DFT-HSE06 run on Cs2InBiBr6 (space group Fm-3m) finished: calculated E_gap = 1.35 eV
DFT-PBEsol run on rhombohedral Na₂TaBiO₆ (space group R3, #146) finished: cell volume per atom = 12.5 A^3/atom
HISS run on monoclinic CeAs₅ (space group P2₁/m, #11) finished: mean density of states in a window of roughly ±0.4 eV centred on EF = 0.122 states/eV per atom, DOS spin polarization near EF = 4.85 %, maximum spin magnetic moment on a single atom = 0.982 μB
DFT-PBEsol run on hexagonal CoNiPd₂ (space group P6̄m2, #187) (remark: doubtful: two programs disagree under PBEsol) finished: net magnetization = 0.81 Bohr magnetons per atom
rev-vdW-DF2 run on RuO4 (space group C2/c), +2% biaxial strain in the (001) plane finished: calculated direct band gap = 2.406 eV
r2SCAN+rVV10 run on rhombohedral InSbS₂ (space group R3m, #160) finished: electron effective mass = 0.29 m_e
HSE06@PBE run on tetragonal ordered Sn₀.₆₂₅Ge₀.₃₇₅O (space group P4mm, #99), ε_biax = +1.5% in the (001) plane finished: calculated direct band gap = 1.240 eV
vdW-DF3-opt2 run on tetragonal CoGeOS (space group P4/nmm, #129) finished: cell volume per atom = 16.8 A^3/atom